Computed values

- β-niobium hemicarbide, (101̄0) face, 15.6 Å film: r²SCAN work function 3.50 eV
- Ti₂Nb₂CN₃ [P4/mmm], (110) face, 10.8 Å film: r²SCAN work function 3.02 eV
- Ti2V2Mn [I4/mmm], (110) surface, 8.5 Å film: GGA-PBEsol work function 4.69 eV
- In₂Sn [C2/m], (100) face, 10.0 Å film: DFT-LDA work function 4.06 eV
- MgLaGa₂Al [I4̄m2], (100) face, 6.5 Å film: HSE work function 4.13 eV
- TiRuRhZn [P4mm], (110) face, 8.6 Å film: GGA-PBEsol work function 4.71 eV
- Y₂PtIn, film with its surfaces parallel to the (110) planes, about 10 Å thick (on the ordered crystal's own axes), with Cd for the outermost In: GGA-PBEsol work function 3.36 eV
- TiTa₂Ge₆ [C222], (001) face, 20.2 Å film: r²SCAN work function 4.33 eV
- AuBi₂F₁₂ [P1̄], 2D form, 2 layers: r2SCAN+D3(BJ) (remark: doubtful: the cells may differ in a second way, such as a distortion that only some of them made, so their differences needn't come from the stated change) work function 9.37 eV
- Ge₆SiC [Cm], (010) face, 5.6 Å film: r²SCAN work function 5.02 eV
- Co2NiCu [I-4m2], (100) surface, 3.5 Å film: HSE (remark: doubtful: the run may have ended in a false, metastable or unconverged electronic or spin state) work function 4.26 eV
- V₃C [Pmmn], (100) face, 4.1 Å film: HSE work function 4.41 eV
- V₄Au₂CN [P3̄m1], (101̄0) face, 10.1 Å film: GGA-PBEsol work function 3.82 eV
- Sn₃TeSe₈, P(Se) (next to 3 Sn) in a sheet, 1 in 24: vdW-DF2 work function 6.29 eV
- Sr₂AgAl [P2₁/m], (010) face, 4.7 Å film: r²SCAN work function 2.68 eV
- Ti₈In [I4/mmm], (100) face, 13.3 Å film: r²SCAN work function 3.22 eV